Crystal  System  Method  Remark  Result
a-SiO2 with 4.1 F atoms/nm²  etch step (*O)SiF3 + ClF3(g) → *OClF2 + SiF4(g) (ClF3 breaking the last Si-O back bond; once the site has reacted with 1 HF), initial coordination shell of the reacting Si: 3 F at 1.56, 1.57 and 1.57 Å plus 1 O at 1.61 Å, scissile bond 1.61 Å, supercell area 1.45 nm²  r2SCAN+rVV10  one patch of a glass that a learned potential made; one site of one small amorphous model; the surface is metastable, as it has a lower form; so low a frequency is only rough  lower bound for the imaginary wavenumber at the transition state 61 1/cm
F-terminated Si(110) (one F per surface Si atom)  etch step (*Si)(*SiF)2SiF + H2O(g) + H2O(g) → (*Si)(*SiF)2Si(OH) + HF(g) + H2O(g) (H2O replacing F, with a second H2O as the proton's relay), A_cell = 1.25 nm²  r2SCAN+rVV10  so low a frequency is only rough  lower bound for the imaginary wavenumber at the transition state 159 1/cm
amorphous InGaZnO4 with 6.9 OH per nm²  reaction O-AlMe2* + H2O → O-AlMe(OH)* + CH4 (co-reactant's ligand exchange; following O-H* + AlMe3 → O-AlMe2* + CH4; the grafted Al is bonded to one O and one OH of the surface), 1.16 nm² cell  r2SCAN+rVV10  one patch of a glass that a learned potential made; other bonds change too  lower bound on ν‡ (imaginary mode, absolute value) 989 1/cm
H-terminated Ge(111) (one H per surface Ge atom)  etch step (*Ge)3GeH + HF(g) + H2O(g) → (*Ge)3GeF + H2(g) + H2O(g) (HF replacing H, with H2O as the proton's relay), A_cell = 1.25 nm²  r2SCAN+rVV10  -  lower bound for the imaginary wavenumber at the transition state 720 1/cm
bare GaN(10-10)  etch step PF3(g) → F (on 1 Ga) + PF2 (on 1 Ga and 1 N) (PF3 breaking its P-F bond), 0.99 nm² cell  r2SCAN+rVV10  the saddle covers only a later part of the step; so low a frequency is only rough  lower bound for the imaginary wavenumber at the transition state 66 1/cm
bare W(110) surface  reaction C11H19O2* + H2O → Hthd + OH* at a full inhibitor layer of 2,2,6,6-tetramethyl-3,5-heptanedione (enol) (bound by Hthd → C11H19O2* + ½ H2; 1.3 per nm²), in-plane cell area 1.48 nm²  r2SCAN+rVV10  -  lower limit on the imaginary-mode wavenumber at the TS 272 1/cm; zero-point energy difference between the transition state and the separated reactants 0.02 eV